We ran r²SCAN molecular dynamics on a recoiling Te atom in Sb2Te3 (tetradymite structure, bonded to 3 Sb, 140-atom cell at 0 K, at r2SCAN+rVV10's lattice, kicked along [0.68 -1 0.32 0.05], 28° from pointing at a bonded neighbour, on a line that passes 1.2 Å from the Te atom 4.1 Å ahead) and found that its peak displacement of the struck atom (20.6 eV recoil) is 4.96 Å.
When the Al–Al complex (AlZr–AlZr) in monoclinic zirconium oxide [P2$_1$/c] (charge -2, atom: Al with 5 O at 1.85 to 2.00 Å, part of the defect) is calculated with PBEsol ΔSCF on r²SCAN geometries (remark: such values missed their lab check, which had only other elements), the ΔE$_B$(Al 2p) relative to Al_Zr (q = -1) is -0.23 eV.
We ran DD-r²SCAN on the N interstitial (N$_{i}$) in bixbyite indium sesquioxide (μ$_{tot}$(q = +1) = 2 μB, μ$_{tot}$(q = 0) = 1 μB) (remark: from an extrapolated curve; such values missed their lab check) and found that its Franck–Condon relaxation energy in charge state 0 after a vertical transition from charge state +1 is 1.36 eV and its dimensionless Huang–Rhys coupling constant S for the defect relaxing in charge state 0 from its charge +1 geometry is 32.
We ran r²SCAN+rVV10 on the reaction Zr(OH)2* + F* + H2O(g) → Zr(OH)3* + HF(g) at a top Zr atom (originally bonded to 6 F; already out on the surface, 6.4 Å from its lattice site) on fluorinated monoclinic ZrO2(-111), with 18.0 F per nm² (in a rebuilt form of the surface, 1.33 nm² cell) (remark: not checked against measurements; a state may be metastable; includes a rearrangement of the surface; the surface has many rebuilt forms, and lower ones may exist; the surface is metastable, as it has a lower form) and found that its reaction energy for uptake of the ligand is 0.32 eV.
We ran r²SCAN on r²SCAN+rVV10 geometries on a surface Si atom (bonded to H and 2 Si, and to O of the adsorbate; 1.3 Å above the adsorbate-free surface's top heavy atom) beside reacted H2O2 (split into 2 × OH (on Si)) on (110) face of silicon whose topmost atoms each carry a single hydrogen atom (θ = 0.80 nm⁻²) (remark: other products may be lower) and found that its net Bader charge of the silicon atom in the ground state is 1.51 e and its Bader charge of Si with the core hole (hole charge included) is 0.51 e.
When boron arsenide [F$\bar{4}$3m] (under equibiaxial tensile strain in the (100) plane, relaxed along the normal) is calculated with r²SCAN, the length of the most stretched B–As bond at 0% biaxial strain is 2.072 Å, the length of the most stretched B–As bond at 0.8% biaxial strain is 2.081 Å, the length of the most stretched B–As bond at 2% biaxial strain is 2.094 Å, the length of the most stretched B–As bond at 4% biaxial strain is 2.116 Å, the length of the most stretched B–As bond at 6% biaxial strain is 2.138 Å and the length of the most stretched B–As bond at 8% biaxial strain is 2.160 Å.
We ran PBEsol on HSE06 geometries on the P–H complex (P$_{Si}$–H$_{i}$) in 3C-silicon carbide (3C polytype, charge +1, spin 1/2, about C3v symmetry, nucleus: P with 1 H at 1.72 Å and 3 C at 1.77 Å, part of the defect and with the most spin) (remark: this charge is never the stable one; the isotropic part lacks core polarization; in a test radical the isotropic part was over 25% off the all-electron value) and found that its isotropic ³¹P hyperfine coupling constant is 241 MHz and its dipolar ³¹P hyperfine coupling T (A∥ = A$_{iso}$ + 2T) is 139 MHz.
We ran rev-vdW-DF2 on the band of the antisymmetric C-H stretch of CH3 bonded to Si (6 modes per cell) at the reacting site before the step O-SiMe3* + SiH2(NEt2)2 → O-SiH2(NEt2)* + SiMe3(NEt2) (earlier: SiMe3(NMe2) binds at O-H and loses NMe2 as HNMe2) on α-cristobalite SiO$_2$(101) with a single-silanol density of 4.9 nm⁻² (computational cell 1.6 nm² in area) (remark: such values missed their lab check in r2SCAN+rVV10) and found that its mean harmonic wavenumber weighted by IR intensity is 3010 cm^-1.
We ran HSE on La on Zr's site in ZrSiO4 [I41/amd] (charge 0, spin 1/2, about C1 symmetry, nucleus: La with 8 O at 2.32 to 2.48 Å, part of the defect, 4.87 Å from the atom with the most spin) (remark: the defect's images may have set the spin's place; the isotropic part lacks core polarization) and found that its isotropic hyperfine constant a$_{iso}$ of ¹³⁹La is 11.7 MHz and its b(¹³⁹La) (A∥ = a$_{iso}$ + 2b) is 7.40 MHz.
We ran r²SCAN on an added Ti atom in a-Ru$_{72}$B$_{28}$ (optimized from starting points in the largest free-volume pockets, avg. over sites) (remark: not checked against measurements; a learned potential made the glass; other atoms move most in some hops) and found that its solution energy at the transition state of the lowest-barrier hop (bulk Ti reference) is 0.60 eV.
We ran optB88-vdW//rev-vdW-DF2 on the reaction NH* → H* + N* on Al/Co-terminated CoAl(110) precovered with 14.3 Al per nm² (slab area 0.91 × 10⁻¹⁴ cm² per cell) (remark: the same calculation in rev-vdW-DF2 missed its lab check on clean surfaces' barriers) and found that its transition-state energy relative to the adsorbed reactant is 1.73 eV and its E$_{TS}$(covered) − E$_{TS}$(clean), both relative to the gas phase is -0.61 eV.
When a Mn dopant on a Hf site (MnHf) in zircon-type hafnium orthosilicate (μ$_{tot}$(q = +2) = 5 μB, μ$_{tot}$(q = +1) = 4 μB) is calculated with HSE (remark: the spin is unsure; one vibration describes it poorly; from an extrapolated curve; such barriers missed their lab check, and real ones can be far lower), the non-radiative hole-capture barrier by Marcus theory, starting from charge state +1 is 0.24 eV.
When an O atom (neighbours Ga at 1.82 Å (which has 4 O), Ga at 1.96 Å (5 O), In at 2.04 Å (5 O)) in non-crystalline In-Ga oxide of metal composition In:Ga = 1:5 (melt-quench model no. 3, without defects, 1 eV smearing, energy calibration from the experimental ZnO peak position) is calculated with r²SCAN with a full core hole (remark: such values missed their lab check; a learned potential made the glass), the O K-edge absorption threshold (taken at a cross-section of 0.25 Mb) is 532.14 eV, the normalized first moment of the O K-edge XAS spectrum over 528–548 eV is 538.96 eV, the photon energy of the 1st of 2 absorption maxima at the oxygen K edge is 534.8 eV and the O K-edge absorption peak energy (2nd of 2 peaks) is 539.5 eV.
We ran non-spin-polarized r²SCAN+rVV10//rev-vdW-DF2 on bond scission in CHNH$_2$* to give NH$_2$* and CH* on the Mo$_5$Si$_3$(110) facet (remark: the same calculation in rev-vdW-DF2 missed its lab check; these minima needn't be the lowest) and found that its ΔE‡_fwd relative to the local minimum adjoining the TS on the reactant side is 0.782 eV and its reverse E$_a$ from the product-side minimum next to the TS is 1.152 eV.
We ran HSE06-D3(BJ)//r²SCAN+rVV10 on the reaction N-H* + HfI4 → N-HfI3* + HI (first ligand exchange) on β-Si3N4(0001) with 6.0 NH2 and 6.0 NH per nm² (1.50 nm² cell) (remark: r2SCAN+rVV10 missed its lab check on barriers; a lower path may exist; the path ends above the lowest product, and the step's own rise may be far lower) and found that its effective energy barrier including the desorption step (largest climb from any state to any later state) is 1.20 eV.
When the F–La complex (FO–LaHf) in hafnium dioxide [Pca2$_1$] (charge +1, spin 1/2, on the O site with 3 Hf at a mean 2.10 Å, about C1 symmetry, nucleus: Hf with 7 O at 2.01 to 2.33 Å, 2.09 Å from the atom with the most spin) is calculated with PBEsol on HSE06 geometries (remark: a lower, rearranged state exists; the electron may be partly the host's own), the spin-up minus spin-down electron count in the atom's Voronoi cell is -0.006 electrons.
We ran HSE on Co on Bi's site in BiSbTe3 [P2/m] (an ordered alloy) (remark: an unsure finite-size correction; spin-orbit coupling matters here, and is left out; less sure for a partly filled d or f shell; a charge may not be stable; this method missed its lab check) and found that its (-1/-2) charge transition level above the VBM is 0.63 eV and its (-1/-2) charge transition level below the CBM is 0.01 eV.
We ran optB86b-vdW on r²SCAN geometries on vacancy-mediated Rh diffusion in tantalum metal [Im$\bar{3}$m] (substituting for Ta, as a complex with a vacant Ta site) (remark: not checked against measurements) and found that its migration barrier in all three dimensions is 1.66 eV, its peak energy of the highest impurity–vacancy exchange step, measured from the most strongly bound impurity–vacancy pair is 1.66 eV and its solute–vacancy binding enthalpy at 0 K (positive when the pair is bound) is 0.29 eV.
We ran LAK on r²SCAN geometries on an H atom (neighbours Ga at 1.68 Å (which has 2 O), In at 1.94 Å (5 O); nearest O at 2.69 and 2.74 Å) at an O vacancy holding one H (charge 0; as H on metal; the missing O was bonded to 2 In and 1 Ga; nearest metals Ga at 1.7 Å, In at 2.0 Å, In at 2.4 Å, Ga at 3.3 Å and Zn at 3.4 Å) in a-InGaZnO$_4$ (cooling rate 3 K/ps) (remark: not checked against measurements; a learned potential made the glass; it may ionize in a larger cell; this form is never the stable one in HSE06) and found that its isotropic part of the ¹H hyperfine tensor is 39.8 MHz, its principal value of A(¹H) with the smallest magnitude is 33.1 MHz, its intermediate-magnitude principal value of the ¹H hyperfine tensor is 34.0 MHz and its ¹H A-tensor principal value (largest by absolute value) is 52.2 MHz.
When the reaction Hf(N(CH3)2)4* → Hf(CH3NCH2)(N(CH3)2)3* + H* on Si-terminated HfSi(210) (axes b < c < a) is calculated with r²SCAN+rVV10//rev-vdW-DF2 (remark: this method puts whole depositions too far uphill), the ΔE of reaction with adsorbates at infinite separation is -0.17 eV.
We ran HSE on In on Ga's site next to a vacancy of N in wurtzite GaN [P63mc] (charge +2, spin 1/2, about Cs symmetry, nucleus: In with 3 N at 2.10 to 2.11 Å, part of the defect and with the most spin) and found that its indium-115 quadrupole coupling constant eQV_zz/h is 389 MHz, its asymmetry parameter η is 0.10, its spin-up minus spin-down electron count in the atom's Voronoi cell is 0.249 electrons, its local s-channel spin population (PAW-sphere projection) is 0.028 electrons, its PAW-sphere p spin population of the atom is 0.087 electrons and its d-orbital spin population in the atom's PAW sphere is 0.007 electrons.
We ran HSE on Hf on Al's site next to Zr on Al's site in alpha-Al2O3 [R-3c] (charge -1, spin 1/2, about C1 symmetry, nucleus: Zr with 6 O at 2.08 to 2.23 Å, part of the defect and with the most spin) and found that its spin-up minus spin-down electron count in the atom's Voronoi cell is 0.381 electrons, its local s-channel spin population (PAW-sphere projection) is 0.027 electrons, its PAW-sphere p spin population of the atom is 0.002 electrons, its d-orbital spin population in the atom's PAW sphere is 0.263 electrons and its f-orbital spin population in the atom's PAW sphere is 0.002 electrons.
When the reaction Al(CH3CH(CH2)CH3)* → Al* + CH3CH(CH2)CH3* on Al/Cu-terminated η2-CuAl(001) (axes b < c < a) is calculated with optB88-vdW//rev-vdW-DF2 (remark: this method puts whole depositions too far uphill), the ΔE of reaction with adsorbates at infinite separation is -0.28 eV.
We ran HSE on interstitial H near the Al$_2$O$_3$/In-terminated InAs(001) interface (2.0 Å into the InAs from interface 2, the lower cation-terminated (001) face of InAs against Al2O3, bonded to 1 As at charge +1, bonded to 1 In at charge -1) (remark: one site in one model; one charge is only metastable; includes a wider rearrangement of the stack; not converged with the cell's size; this method missed its lab check; includes rebonding) and found that its mass-weighted structural difference between the equilibrium geometries in charge states +1 and -1 is 17.4 amu^½ Å.
When the reaction Ir(EtCp)* + O* → Ir(cyclo[C(CH2CH2)CHCHCHCH])* + OH* on Ir(100) is calculated with r²SCAN+rVV10//rev-vdW-DF2 (remark: the same calculation in rev-vdW-DF2 missed its lab check), the activation energy E$_a$ (reference: reactants adsorbed separately) is 1.08 eV.
When a bilayer of SnSSe (Se-Sn-S from the bottom) on SnSe2 sliding from AbC AcB to AbC BaC stacking (sites lettered from the bottom, anions in capitals, strained to a common lattice) is calculated with HSE06-D3(BJ) on r²SCAN+rVV10 geometries (remark: not checked against measurements), the change in electrostatic potential difference across the slab (vacuum above minus vacuum below) is -16.3 mV and the switchable 2D polarisation (half the magnitude of the change in vertical dipole per unit area) is 0.072 pC/m.
When a Ga atom (bonded to 4 O; 2.44 Å from the defect) at interstitial H (charge +1; as a hydroxyl; nearest metals Ga at 2.4 Å, In at 2.6 Å, Ga at 2.7 Å, Zn at 2.9 Å and Ga at 3.2 Å) in amorphous 1:3:2 indium-gallium-zinc oxide is calculated with r²SCAN (remark: not checked against measurements; a learned potential made the glass; without the cell's charged background, about 0.2 eV higher per unit of positive charge; with the core hole its sign may differ), the Ga 1s binding energy shift in the initial-state approximation, relative to the Ga mean in the pristine film is 0.37 eV and the initial-state Ga 1s core-level shift (CLS) from the same atom's binding energy in the pristine structure is 0.26 eV.
We ran PBEsol on HSE06 geometries on an Au dopant on an Al site (AuAl) in wurtzite aluminum nitride [P6$_3$mc] (charge +2, spin 1, about C3v symmetry, nucleus: N with 4 Al at 1.87 to 1.90 Å, 2.91 Å from the atom with the most spin, mean of 6 alike) and found that its isotropic hyperfine parameter A$_{iso}$ of ¹⁴N is 0.91 MHz, its dipolar hyperfine coupling T of ¹⁴N (A∥ = A$_{iso}$ + 2T) is 1.23 MHz, its ¹⁴N nuclear quadrupole coupling constant is 0.15 MHz and its spin-up minus spin-down electron count in the atom's Voronoi cell is 0.046 electrons.
We ran r²SCAN-D4//ωB97X-D3(BJ) on the gas-phase electron-impact dissociative ionization LaCl$_3$(CO) + e⁻ → Cl⁺ + LaCl$_2$(CO) + 2e⁻ (remark: not checked against measurements) and found that its thermodynamic threshold (T = 0 K) is 17.72 eV.
When an ordered monolayer of the carboxylic acid C7H6O2 (R-COOH → RCOO* + H*, R = phenyl, H* on a surface anion) on clean wz-ZnO(10$\bar{1}$0) surface is calculated with r²SCAN+rVV10 on rev-vdW-DF2 geometries (remark: not checked against measurements; a small difference, which magnifies errors), the energy change per molecule added on taking the packing density from 2.39 to 2.98 per nm² (negative if energy is released) is -3.1 eV and the energy change per molecule added on taking the packing density from 2.98 to 3.98 per nm² (negative if energy is released) is -1.6 eV.
When the band of the bend of CH bonded to two C and Pt (the 4th highest in wavenumber of 5 such; 3 modes per cell) at the reacting site after the step Pt(MeCp)Me3 → C9H15Pt* + H* (Pt(MeCp)Me3 dissociates at a C-H bond of the ring's methyl) on ruthenium(0001) carrying a quarter monolayer of oxygen in hcp hollows, (2×2) (computational cell 1.0 nm² in area) is calculated with rev-vdW-DF2 (remark: not checked against measurements; the product may have lower forms), the IR band intensity per simulation cell (electric field along the surface normal) is 4.9 km/mol.
We ran rev-vdW-DF2 on an ordered monolayer of the phosphonic acid C6H6F9O3P (R-PO(OH)2 → RPO3H* + H*, R = 1H,1H,2H,2H-perfluorohexyl, H* on a surface anion) on clean (101) facet of anatase-phase TiO$_2$ (molecular coverage 2.58 nm⁻², 1 per periodic cell) (remark: this kind of calculation missed its lab check; such tilts were far too large) and found that its off-normal tilt of the molecular chains is 57 degrees.